Simulation summary

According to r2SCAN+U, NaNi2P3O10 (space group P21/m) has a net spin moment of 0.0 μ_B/atom. According to DFT-r2SCAN, NiIr₂Cu (space group P4mm, No. 99) has a net spin moment of 0.1 μ_B/atom.